Within DFT-r2SCAN, Au4 In1 Sb3 in Cmmm is found to have a shear modulus of 19.8 GPa, a Young's modulus of 55.4 GPa, a Poisson ratio of 0.39, a density of 11.4 g/cm³, a hydrostatic bulk modulus of 87.7 GPa and a universal anisotropy index of 8.9.
Within DFT-r2SCAN, Hf2Nb4Al3C3 in C2/c is found to have a states at the Fermi level per eV per atom of its element (Hf 5d) of 0.38, a states at the Fermi level per eV per atom of its element (Nb 4d) of 0.56, a states at the Fermi level per eV per atom of its element (Al 3p) of 0.14 and a states at the Fermi level per eV per atom of its element (C 2p) of 0.067.
Within r²SCAN+rVV10, As2 Mg1 Se4 in R-3m is found to have a gap slope with pressure of -67.3 meV/GPa, a calculated gap slope with log volume of 2.50 eV, a calculated least direct gap slope with log volume of 4.91 eV and a hydrostatic bulk modulus of 37.1 GPa.
Hf2 Sn1 in Pnma was studied in DFT-r2SCAN, where its field gradient Vzz (Sn) equals 7.06 ×10²¹ V/m² and its field gradient's asymmetry (Sn) equals 0.42.
La4 N2 Se2 Te1 in C2/m was studied in r²SCAN+rVV10, where its bulk modulus equals 43 GPa.
Within r²SCAN+U, Fe3 Ni1 O24 P6 V2 in P1 is found to have an elastic constant (C11) of 189 GPa, an elastic constant (C12) of 134 GPa, an elastic constant (C13) of 125 GPa, an elastic constant (C22) of 212 GPa, an elastic constant (C23) of 135 GPa and an elastic constant (C33) of 223 GPa.
Within r²SCAN+U, Ag1 Cr1 F6 Sr1 in P2₁/c is found to have a volume of 14 Å³ per atom.
Mn1 Nb1 O6 V1 in Pca2₁ was studied in r²SCAN+U, where its site moments (Mn) equals 4.12 μB, its site moments (Nb) equals 0.04 μB and its site moments (V) equals 0.19 μB.